DFT results

crystal	space group	method	remark	magnetic moment [μB/atom]
MnAs8Te	#11	r2SCAN	-	0.0
K3Na2LiTeO6	Cc	r2SCANh	-	0.0
ReO3-type WO3	-	PBE	-	0.0
Sr2XeO6	#14	PBE	-	0.0
Li3Fe2MoO6	#12	r2SCAN	-	0.0
WOs3	P63/mmc	r2SCAN	-	0.0
TbIrGe	Pnma	PBE	4f moments left out	0.0
LiMgAlH6	#150	r2SCAN	-	0.0
ThIrGe	#38	r2SCAN	-	0.0
YPtIn4	#63	r2SCAN	-	0.0
NbFeCo4Al2	#123	r2SCAN	-	0.0
MnGeO3	Pm-3m	r2SCAN	-	0.0
MgGaSbTe	R3m	r2SCAN+rVV10	-	0.0
CaCoTc2O6	Pmc21	r2SCAN+U	the magnetic order is undecided	0.3
TlAlSBr2	#19	r2SCAN+rVV10	-	0.0
Ag3VS4	#86	r2SCAN+rVV10	-	0.0
Na4CrSe2Br3	#194	r2SCAN+rVV10	the magnetic order is undecided	0.3
CaCuGe2O6	#15	r2SCAN+rVV10	-	0.0
Rb2Ni2F7	#123	r2SCAN+U	-	0.3
Ge2H2O3	#148	r2SCAN+D4	-	0.0
Ba2BiO3I	P21/m	r2SCAN+rVV10	-	0.0
LiMgZr2	#148	r2SCAN+rVV10	-	0.0
ThTiO4	#14	r2SCAN	-	0.0
MgGe2N2	#164	r2SCAN+rVV10	-	0.0
Hf2OsTe2	R-3m	r2SCAN	-	0.0
NiAl2	#189	r2SCAN	-	0.0
NbSCl3	#15	PBE+D3	-	0.0
Ca2Mn3Sb2O12	#149	r2SCAN	-	0.0
high-temperature tetragonal NbO(PO4)	-	r2SCAN+rVV10	-	0.0
KAlTiO4	P-3	r2SCAN	-	0.0
YbLuBeSi2	Cmmm	r2SCAN	-	0.0
Ba4Fe3PtO12	#204	PBE	-	0.6